Relaxed structures from a DFT study of As on N's site at the perfect screw dislocation in BN (F-43m)

They can include metastable forms and reference structures, such as a clean host or a free molecule. Learned potentials proposed many of the starting structures, and made any amorphous part.

The host alone in the perfect supercell (288 B and 288 N atoms), relaxed in r2SCAN:
576
Lattice="13.2641 -12.5055 0 13.2641 12.5055 0 0 0 10.2107" pbc="T T T"
N 13.264 -10.942 0
B 14.738 -10.421 0
N 10.317 -8.858 0
N 14.738 -8.858 0
B 11.79 -8.337 0
B 16.212 -8.337 0
N 7.369 -6.774 0
N 11.79 -6.774 0
N 16.212 -6.774 0
B 8.843 -6.253 0
B 13.264 -6.253 0
B 17.685 -6.253 0
N 8.843 -4.69 0
N 13.264 -4.69 0
N 17.685 -4.69 0
B 5.895 -4.168 0
B 10.316 -4.168 0
B 14.738 -4.169 0
B 19.159 -4.168 0
N 5.895 -2.605 0
N 10.317 -2.605 0
N 14.738 -2.605 0
N 19.159 -2.605 0
N 23.581 -2.605 0
B 2.948 -2.084 0
B 7.369 -2.084 0
B 11.79 -2.084 0
B 16.212 -2.084 0
B 20.633 -2.084 0
N 2.948 -0.521 0
N 7.369 -0.521 0
N 11.79 -0.521 0
N 16.212 -0.521 0
N 20.633 -0.521 0
N 25.054 -0.521 0
B 0 0 0
B 4.421 0 0
B 8.843 0 0
B 13.264 0 0
B 17.685 0 0
B 22.107 0 0
N 4.421 1.563 0
N 8.843 1.563 0
N 13.264 1.563 0
N 17.685 1.563 0
N 22.107 1.563 0
B 5.895 2.084 0
B 10.317 2.084 0
B 14.738 2.084 0
B 19.159 2.084 0
B 23.581 2.084 0
N 5.895 3.647 0
N 10.317 3.647 0
N 14.738 3.647 0
N 19.159 3.647 0
B 7.369 4.168 0
B 11.79 4.168 0
B 16.212 4.168 0
B 20.633 4.169 0
N 7.369 5.732 0
N 11.79 5.732 0
N 16.212 5.732 0
B 8.843 6.253 0
B 13.264 6.253 0
B 17.685 6.253 0
N 8.843 7.816 0
N 13.264 7.816 0
N 17.685 7.816 0
B 10.317 8.337 0
B 14.738 8.337 0
N 14.738 9.9 0
B 11.79 10.421 0
B 12.527 -10.421 1.276
N 12.527 -8.858 1.276
N 16.949 -8.858 1.276
B 9.58 -8.337 1.276
B 14.001 -8.337 1.276
N 9.58 -6.774 1.276
N 14.001 -6.774 1.276
N 18.422 -6.774 1.276
B 6.632 -6.253 1.276
B 11.053 -6.253 1.276
B 15.475 -6.253 1.276
N 6.632 -4.69 1.276
N 11.053 -4.69 1.276
N 15.475 -4.69 1.276
N 19.896 -4.69 1.276
B 8.106 -4.168 1.276
B 12.527 -4.168 1.276
B 16.948 -4.168 1.276
B 21.37 -4.168 1.276
N 3.684 -2.605 1.276
N 8.106 -2.605 1.276
N 12.527 -2.605 1.276
N 16.948 -2.605 1.276
N 21.37 -2.605 1.276
B 5.158 -2.084 1.276
B 9.58 -2.084 1.276
B 14.001 -2.084 1.276
B 18.422 -2.084 1.276
B 22.844 -2.084 1.276
N 0.737 -0.521 1.276
N 5.158 -0.521 1.276
N 9.58 -0.521 1.276
N 14.001 -0.521 1.276
N 18.422 -0.521 1.276
N 22.844 -0.521 1.276
B 2.211 0 1.276
B 6.632 0 1.276
B 11.053 0 1.276
B 15.475 0 1.276
B 19.896 0 1.276
B 24.318 0 1.276
N 2.211 1.563 1.276
N 6.632 1.563 1.276
N 11.053 1.563 1.276
N 15.475 1.563 1.276
N 19.896 1.563 1.276
N 24.318 1.563 1.276
B 3.685 2.084 1.276
B 8.106 2.084 1.276
B 12.527 2.084 1.276
B 16.948 2.084 1.276
B 21.37 2.084 1.276
N 8.106 3.647 1.276
N 12.527 3.647 1.276
N 16.948 3.647 1.276
N 21.37 3.647 1.276
B 5.158 4.168 1.276
B 9.58 4.168 1.276
B 14.001 4.168 1.276
B 18.422 4.168 1.276
N 9.58 5.732 1.276
N 14.001 5.732 1.276
N 18.422 5.732 1.276
B 6.632 6.253 1.276
B 11.053 6.253 1.276
B 15.475 6.253 1.276
N 11.053 7.816 1.276
N 15.475 7.816 1.276
B 12.527 8.337 1.276
B 16.948 8.337 1.276
N 12.527 9.9 1.276
B 14.001 10.421 1.276
N 13.264 -10.942 2.553
B 14.738 -10.421 2.553
N 10.317 -8.858 2.553
N 14.738 -8.858 2.553
B 11.79 -8.337 2.553
B 16.212 -8.337 2.553
N 7.369 -6.774 2.553
N 11.79 -6.774 2.553
N 16.212 -6.774 2.553
B 8.843 -6.253 2.553
B 13.264 -6.253 2.553
B 17.685 -6.253 2.553
N 8.843 -4.69 2.553
N 13.264 -4.69 2.553
N 17.685 -4.69 2.553
B 5.895 -4.168 2.553
B 10.316 -4.168 2.553
B 14.738 -4.169 2.553
B 19.159 -4.168 2.553
N 5.895 -2.605 2.553
N 10.317 -2.605 2.553
N 14.738 -2.605 2.553
N 19.159 -2.605 2.553
N 23.581 -2.605 2.553
B 2.948 -2.084 2.553
B 7.369 -2.084 2.553
B 11.79 -2.084 2.553
B 16.212 -2.084 2.553
B 20.633 -2.084 2.553
N 2.948 -0.521 2.553
N 7.369 -0.521 2.553
N 11.79 -0.521 2.553
N 16.212 -0.521 2.553
N 20.633 -0.521 2.553
N 25.054 -0.521 2.553
B 0 0 2.553
B 4.421 0 2.553
B 8.843 0 2.553
B 13.264 0 2.553
B 17.685 0 2.553
B 22.107 0 2.553
N 4.421 1.563 2.553
N 8.843 1.563 2.553
N 13.264 1.563 2.553
N 17.685 1.563 2.553
N 22.107 1.563 2.553
B 5.895 2.084 2.553
B 10.317 2.084 2.553
B 14.738 2.084 2.553
B 19.159 2.084 2.553
B 23.581 2.084 2.553
N 5.895 3.647 2.553
N 10.317 3.647 2.553
N 14.738 3.647 2.553
N 19.159 3.647 2.553
B 7.369 4.168 2.553
B 11.79 4.168 2.553
B 16.212 4.168 2.553
B 20.633 4.169 2.553
N 7.369 5.732 2.553
N 11.79 5.732 2.553
N 16.212 5.732 2.553
B 8.843 6.253 2.553
B 13.264 6.253 2.553
B 17.685 6.253 2.553
N 8.843 7.816 2.553
N 13.264 7.816 2.553
N 17.685 7.816 2.553
B 10.317 8.337 2.553
B 14.738 8.337 2.553
N 14.738 9.9 2.553
B 11.79 10.421 2.553
B 12.527 -10.421 3.829
N 12.527 -8.858 3.829
N 16.949 -8.858 3.829
B 9.58 -8.337 3.829
B 14.001 -8.337 3.829
N 9.58 -6.774 3.829
N 14.001 -6.774 3.829
N 18.422 -6.774 3.829
B 6.632 -6.253 3.829
B 11.053 -6.253 3.829
B 15.475 -6.253 3.829
N 6.632 -4.69 3.829
N 11.053 -4.69 3.829
N 15.475 -4.69 3.829
N 19.896 -4.69 3.829
B 8.106 -4.168 3.829
B 12.527 -4.168 3.829
B 16.948 -4.168 3.829
B 21.37 -4.168 3.829
N 3.684 -2.605 3.829
N 8.106 -2.605 3.829
N 12.527 -2.605 3.829
N 16.948 -2.605 3.829
N 21.37 -2.605 3.829
B 5.158 -2.084 3.829
B 9.58 -2.084 3.829
B 14.001 -2.084 3.829
B 18.422 -2.084 3.829
B 22.844 -2.084 3.829
N 0.737 -0.521 3.829
N 5.158 -0.521 3.829
N 9.58 -0.521 3.829
N 14.001 -0.521 3.829
N 18.422 -0.521 3.829
N 22.844 -0.521 3.829
B 2.211 0 3.829
B 6.632 0 3.829
B 11.053 0 3.829
B 15.475 0 3.829
B 19.896 0 3.829
B 24.318 0 3.829
N 2.211 1.563 3.829
N 6.632 1.563 3.829
N 11.053 1.563 3.829
N 15.475 1.563 3.829
N 19.896 1.563 3.829
N 24.318 1.563 3.829
B 3.685 2.084 3.829
B 8.106 2.084 3.829
B 12.527 2.084 3.829
B 16.948 2.084 3.829
B 21.37 2.084 3.829
N 8.106 3.647 3.829
N 12.527 3.647 3.829
N 16.948 3.647 3.829
N 21.37 3.647 3.829
B 5.158 4.168 3.829
B 9.58 4.168 3.829
B 14.001 4.168 3.829
B 18.422 4.168 3.829
N 9.58 5.732 3.829
N 14.001 5.732 3.829
N 18.422 5.732 3.829
B 6.632 6.253 3.829
B 11.053 6.253 3.829
B 15.475 6.253 3.829
N 11.053 7.816 3.829
N 15.475 7.816 3.829
B 12.527 8.337 3.829
B 16.948 8.337 3.829
N 12.527 9.9 3.829
B 14.001 10.421 3.829
N 13.264 -10.942 5.105
B 14.738 -10.421 5.105
N 10.317 -8.858 5.105
N 14.738 -8.858 5.105
B 11.79 -8.337 5.105
B 16.212 -8.337 5.105
N 7.369 -6.774 5.105
N 11.79 -6.774 5.105
N 16.212 -6.774 5.105
B 8.843 -6.253 5.105
B 13.264 -6.253 5.105
B 17.685 -6.253 5.105
N 8.843 -4.69 5.105
N 13.264 -4.69 5.105
N 17.685 -4.69 5.105
B 5.895 -4.168 5.105
B 10.316 -4.168 5.105
B 14.738 -4.169 5.105
B 19.159 -4.168 5.105
N 5.895 -2.605 5.105
N 10.317 -2.605 5.105
N 14.738 -2.605 5.105
N 19.159 -2.605 5.105
N 23.581 -2.605 5.105
B 2.948 -2.084 5.105
B 7.369 -2.084 5.105
B 11.79 -2.084 5.105
B 16.212 -2.084 5.105
B 20.633 -2.084 5.105
N 2.948 -0.521 5.105
N 7.369 -0.521 5.105
N 11.79 -0.521 5.105
N 16.212 -0.521 5.105
N 20.633 -0.521 5.105
N 25.054 -0.521 5.105
B 0 0 5.105
B 4.421 0 5.105
B 8.843 0 5.105
B 13.264 0 5.105
B 17.685 0 5.105
B 22.107 0 5.105
N 4.421 1.563 5.105
N 8.843 1.563 5.105
N 13.264 1.563 5.105
N 17.685 1.563 5.105
N 22.107 1.563 5.105
B 5.895 2.084 5.105
B 10.317 2.084 5.105
B 14.738 2.084 5.105
B 19.159 2.084 5.105
B 23.581 2.084 5.105
N 5.895 3.647 5.105
N 10.317 3.647 5.105
N 14.738 3.647 5.105
N 19.159 3.647 5.105
B 7.369 4.168 5.105
B 11.79 4.168 5.105
B 16.212 4.168 5.105
B 20.633 4.169 5.105
N 7.369 5.732 5.105
N 11.79 5.732 5.105
N 16.212 5.732 5.105
B 8.843 6.253 5.105
B 13.264 6.253 5.105
B 17.685 6.253 5.105
N 8.843 7.816 5.105
N 13.264 7.816 5.105
N 17.685 7.816 5.105
B 10.317 8.337 5.105
B 14.738 8.337 5.105
N 14.738 9.9 5.105
B 11.79 10.421 5.105
B 12.527 -10.421 6.382
N 12.527 -8.858 6.382
N 16.949 -8.858 6.382
B 9.58 -8.337 6.382
B 14.001 -8.337 6.382
N 9.58 -6.774 6.382
N 14.001 -6.774 6.382
N 18.422 -6.774 6.382
B 6.632 -6.253 6.382
B 11.053 -6.253 6.382
B 15.475 -6.253 6.382
N 6.632 -4.69 6.382
N 11.053 -4.69 6.382
N 15.475 -4.69 6.382
N 19.896 -4.69 6.382
B 8.106 -4.168 6.382
B 12.527 -4.168 6.382
B 16.948 -4.168 6.382
B 21.37 -4.168 6.382
N 3.684 -2.605 6.382
N 8.106 -2.605 6.382
N 12.527 -2.605 6.382
N 16.948 -2.605 6.382
N 21.37 -2.605 6.382
B 5.158 -2.084 6.382
B 9.58 -2.084 6.382
B 14.001 -2.084 6.382
B 18.422 -2.084 6.382
B 22.844 -2.084 6.382
N 0.737 -0.521 6.382
N 5.158 -0.521 6.382
N 9.58 -0.521 6.382
N 14.001 -0.521 6.382
N 18.422 -0.521 6.382
N 22.844 -0.521 6.382
B 2.211 0 6.382
B 6.632 0 6.382
B 11.053 0 6.382
B 15.475 0 6.382
B 19.896 0 6.382
B 24.318 0 6.382
N 2.211 1.563 6.382
N 6.632 1.563 6.382
N 11.053 1.563 6.382
N 15.475 1.563 6.382
N 19.896 1.563 6.382
N 24.318 1.563 6.382
B 3.685 2.084 6.382
B 8.106 2.084 6.382
B 12.527 2.084 6.382
B 16.948 2.084 6.382
B 21.37 2.084 6.382
N 8.106 3.647 6.382
N 12.527 3.647 6.382
N 16.948 3.647 6.382
N 21.37 3.647 6.382
B 5.158 4.168 6.382
B 9.58 4.168 6.382
B 14.001 4.168 6.382
B 18.422 4.168 6.382
N 9.58 5.732 6.382
N 14.001 5.732 6.382
N 18.422 5.732 6.382
B 6.632 6.253 6.382
B 11.053 6.253 6.382
B 15.475 6.253 6.382
N 11.053 7.816 6.382
N 15.475 7.816 6.382
B 12.527 8.337 6.382
B 16.948 8.337 6.382
N 12.527 9.9 6.382
B 14.001 10.421 6.382
N 13.264 -10.942 7.658
B 14.738 -10.421 7.658
N 10.317 -8.858 7.658
N 14.738 -8.858 7.658
B 11.79 -8.337 7.658
B 16.212 -8.337 7.658
N 7.369 -6.774 7.658
N 11.79 -6.774 7.658
N 16.212 -6.774 7.658
B 8.843 -6.253 7.658
B 13.264 -6.253 7.658
B 17.685 -6.253 7.658
N 8.843 -4.69 7.658
N 13.264 -4.69 7.658
N 17.685 -4.69 7.658
B 5.895 -4.168 7.658
B 10.316 -4.168 7.658
B 14.738 -4.169 7.658
B 19.159 -4.168 7.658
N 5.895 -2.605 7.658
N 10.317 -2.605 7.658
N 14.738 -2.605 7.658
N 19.159 -2.605 7.658
N 23.581 -2.605 7.658
B 2.948 -2.084 7.658
B 7.369 -2.084 7.658
B 11.79 -2.084 7.658
B 16.212 -2.084 7.658
B 20.633 -2.084 7.658
N 2.948 -0.521 7.658
N 7.369 -0.521 7.658
N 11.79 -0.521 7.658
N 16.212 -0.521 7.658
N 20.633 -0.521 7.658
N 25.054 -0.521 7.658
B 0 0 7.658
B 4.421 0 7.658
B 8.843 0 7.658
B 13.264 0 7.658
B 17.685 0 7.658
B 22.107 0 7.658
N 4.421 1.563 7.658
N 8.843 1.563 7.658
N 13.264 1.563 7.658
N 17.685 1.563 7.658
N 22.107 1.563 7.658
B 5.895 2.084 7.658
B 10.317 2.084 7.658
B 14.738 2.084 7.658
B 19.159 2.084 7.658
B 23.581 2.084 7.658
N 5.895 3.647 7.658
N 10.317 3.647 7.658
N 14.738 3.647 7.658
N 19.159 3.647 7.658
B 7.369 4.168 7.658
B 11.79 4.168 7.658
B 16.212 4.168 7.658
B 20.633 4.169 7.658
N 7.369 5.732 7.658
N 11.79 5.732 7.658
N 16.212 5.732 7.658
B 8.843 6.253 7.658
B 13.264 6.253 7.658
B 17.685 6.253 7.658
N 8.843 7.816 7.658
N 13.264 7.816 7.658
N 17.685 7.816 7.658
B 10.317 8.337 7.658
B 14.738 8.337 7.658
N 14.738 9.9 7.658
B 11.79 10.421 7.658
B 12.527 -10.421 8.934
N 12.527 -8.858 8.934
N 16.949 -8.858 8.934
B 9.58 -8.337 8.934
B 14.001 -8.337 8.934
N 9.58 -6.774 8.934
N 14.001 -6.774 8.934
N 18.422 -6.774 8.934
B 6.632 -6.253 8.934
B 11.053 -6.253 8.934
B 15.475 -6.253 8.934
N 6.632 -4.69 8.934
N 11.053 -4.69 8.934
N 15.475 -4.69 8.934
N 19.896 -4.69 8.934
B 8.106 -4.168 8.934
B 12.527 -4.168 8.934
B 16.948 -4.168 8.934
B 21.37 -4.168 8.934
N 3.684 -2.605 8.934
N 8.106 -2.605 8.934
N 12.527 -2.605 8.934
N 16.948 -2.605 8.934
N 21.37 -2.605 8.934
B 5.158 -2.084 8.934
B 9.58 -2.084 8.934
B 14.001 -2.084 8.934
B 18.422 -2.084 8.934
B 22.844 -2.084 8.934
N 0.737 -0.521 8.934
N 5.158 -0.521 8.934
N 9.58 -0.521 8.934
N 14.001 -0.521 8.934
N 18.422 -0.521 8.934
N 22.844 -0.521 8.934
B 2.211 0 8.934
B 6.632 0 8.934
B 11.053 0 8.934
B 15.475 0 8.934
B 19.896 0 8.934
B 24.318 0 8.934
N 2.211 1.563 8.934
N 6.632 1.563 8.934
N 11.053 1.563 8.934
N 15.475 1.563 8.934
N 19.896 1.563 8.934
N 24.318 1.563 8.934
B 3.685 2.084 8.934
B 8.106 2.084 8.934
B 12.527 2.084 8.934
B 16.948 2.084 8.934
B 21.37 2.084 8.934
N 8.106 3.647 8.934
N 12.527 3.647 8.934
N 16.948 3.647 8.934
N 21.37 3.647 8.934
B 5.158 4.168 8.934
B 9.58 4.168 8.934
B 14.001 4.168 8.934
B 18.422 4.168 8.934
N 9.58 5.732 8.934
N 14.001 5.732 8.934
N 18.422 5.732 8.934
B 6.632 6.253 8.934
B 11.053 6.253 8.934
B 15.475 6.253 8.934
N 11.053 7.816 8.934
N 15.475 7.816 8.934
B 12.527 8.337 8.934
B 16.948 8.337 8.934
N 12.527 9.9 8.934
B 14.001 10.421 8.934
